## Sn2CsCl5 in I4/mcm
r²SCAN+rVV10 results
theoretical Eg (direct): 3.37 eV

## Cr2CdHgO8 in C2/m
r²SCAN+rVV10 results
pressure dependence of the mean index of refraction d⟨n⟩/dP: 17.66 10⁻³ per GPa
highest photoelastic stress coefficient: 43.9 per TPa
largest longitudinal-mode acousto-optic figure of merit: 39.62 10⁻¹⁵ s³/kg
maximum Brillouin figure of merit n⁷p²/(ρv): 954 10⁻⁹ m² s/kg